Computed values

Q: What does r2SCAN+rVV10 give for an O-vacancy defect near the La-doped HfO2/SiO2/Si(001) interfaces (1.8 Å into the amorphous HfO2 from interface 2, the first interface of SiO2 with HfO2, total charge 0, reaction: among the atoms of the O vacancy + H2, a step that breaks La-H, Hf-H and Hf-H and forms La-H, Hf-H and Hf-H) (remark: one path at one site in one model; not checked against measurements)?
A: The ΔE = E_final − E_initial is 0.00 eV.

Q: What does DFT (r2SCAN) give for a regular Si-O bond near the interface of SiO2 on Si0.5Ge0.5(001) strained to Si (0.8 Å into the amorphous SiO2 from interface 1, total charge 0, reaction: among the atoms of Si-O + H2O, a step that breaks O-H and forms Si-O, Si-O and O-H) (remark: one path at one site in one model; not checked against measurements)?
A: The ΔE = E_final − E_initial is 1.35 eV.

Task: estimate the HISS result for an O vacancy near the interface of SiO2 on the polar faces of 4H-SiC (model 3) (0.7 Å into the amorphous SiO2 from interface 1, the Si face, (0001), of 4H-SiC against SiO2, total charge 0, reaction: among the atoms of Si-Si + H2, a step that breaks H-H and forms Si-H and Si-H) (remark: one path at one site in one model; not checked against measurements).
Answer: ΔE = E_final − E_initial -2.35 eV

Task: estimate the HISS result for a trivalent silicon center bonded to one Si and two O atoms near the interface in SiO2-covered Si0.75Ge0.25(110) strained to match Si (1.4 Å into the amorphous SiO2 from interface 1, total charge 0, reaction: Si-H + NH3 → Si-NH2 + H2) (remark: one path at one site in one model; an end point may not be fully relaxed; the path dips below its start; not checked against measurements).
Answer: ΔE = E_final − E_initial -0.01 eV